Simulation summary

compound, space group, case, observed, functional, remark, result
tetragonal YCu2Ge2 (yttrium copper germanide), I4/mmm, (112) surface, -, DFT-r2SCAN, -, work function Φ 4.35 eV
monoclinic As2SeS2, P2_1/c, -, -, r2SCAN+rVV10, -, magnetic moment 0.00 μB per atom
orthorhombic La-Y-Cu compound LaYCu10, Pmmm, -, -, DFT-r2SCAN, -, bulk modulus B_0 115 GPa
yavapaiite-type BaGe(PO4)2, -, temperature: 300, -, r2SCAN+U, -, "κ_L along c at 300 K (r2SCAN+U, phonon BTE) 2.38 W/m-K"
monoclinic Ti-V-Mo compound Ti3VMo, P2_1/m, (10-3) surface, -, DFT-r2SCAN, -, E_surf 2.16 J/m²
cubic Pd-In compound PdIn, Pm-3m, "gap: HSE06, wavelength: 193, period: 100, width: 30, height: 150", -, "r2SCAN, with independent particles", -, real part of the film's complex refractive index at 193 nm 1.75; 193 nm k value of the film 2.10
orthorhombic Zr-Sn compound ZrSn2, Fddd, -, -, "r2SCAN+rVV10, for the best-conducting or the mean polarisation", above a zero of ε1 at 1.07 eV that is too damped to count, energy ħω_pl of the lowest plasma resonance (highest-conductivity or mean polarisation) 15.50 eV
rhombohedral ordered Bi2Te2.5S0.5, R-3m, -, -, r2SCAN+rVV10, -, E_form -0.30 eV per atom
Cu3Au-type HfIr3, -, -, -, DFT-r2SCAN, -, density ρ 20.52 g/cc; energy above the lowest-energy combination of other phases -132 meV per atom; atomisation energy per atom 7.80 eV per atom; density of states at the Fermi level 0.65 per eV per atom
monoclinic Ge3Se4, C2/m, -, -, DFT-HSE06, -, calculated band gap 0.00 eV
cubic NaB6 (sodium boride), Pm-3m, -, "NaB6 (phase not stated): density 2.12 g/cm³ (300 K, pycnometric)", DFT-r2SCAN, -, density ρ 2.04 g/cc; energy above the lowest-energy combination of other phases 37 meV per atom; atomisation energy per atom 5.52 eV per atom; density of states at the Fermi level 0.15 per eV per atom
hexagonal La-Mg-Cu compound LaMgCu2, P6_3/mmc, -, -, DFT-r2SCAN, -, E_form -0.15 eV per atom